| crystal | symmetry | system | theory | remark | surface energy per unit area [J/m2] |
|---|---|---|---|---|---|
| ZnHfN₂ | Pna2₁ | (0 1 1) face | DFT (r2SCAN) | may be polar | 1.9 |